Computed values

compound	space group	case	theory	remark	work function Φ [eV]
NiCo2Fe (110)	#99	5.2 Å film	BEEF-vdW	-	4.84
Fe4YGe2	-	film, in (100) orientation,, about 7 Å thick, with Sn for the outermost Ge	r²SCAN	doubtful	4.55